{"formula": "(11-20)-oriented Nb3TiC2P2 surface", "sg": "P3m1, no. 156", "case": "6.5 Å thick film", "xc": "PBEsol", "work function Φ [eV]": 4.09}